Simulation summary

SrAl2ZrO6 [R32]
functional: SevenNet-l3i5 (machine-learned potential)
formation energy: -3.0 eV/atom